Simulation summary

Compound; Symmetry; Case; Method; Result
orthorhombic CoAsS; Pmn21; 600 K; r2SCAN; "median mean free path of heat carriers 43 nm; median group velocity vg of the heat carriers 3.5 km s⁻¹; median τ of heat-carrying phonons 11 ps"
hexagonal Ho2NiAs2; P63/mmc; -; r2SCAN; "resistivity at 300 K with current parallel to a 54 μΩ·cm; resistivity ρc at T = 300 K 130 μΩ·cm"